[r2SCAN] In-Ga-O in the amorphous phase (In:Ga at. ratio 1:5), In atom (bonded to 5 O; to 6 O without the defect; 2.41 Å from the defect) at an O vacancy (charge 0; the missing O was bonded to 1 In and 2 Ga; nearest metals Ga at 1.3 Å, Ga at 1.8 Å, In at 2.4 Å, Ga at 3.3 Å and Ga at 3.6 Å) (remark: such values missed their lab check, which had only other elements; a learned potential made the glass): ¹¹⁵In quadrupolar coupling constant C_Q = -247 MHz, EFG asymmetry parameter η = 0.60
[RPBE//r²SCAN+rVV10] (011̄2) InF₃, reaction In(OiPr)* + F* + iPrOH(g) → In(OiPr)2* + HF(g) at a top In atom (originally bonded to 6 F), 1.17 nm² cell (remark: not checked against measurements; a state may be metastable): ligand-uptake reaction energy = 1.13 eV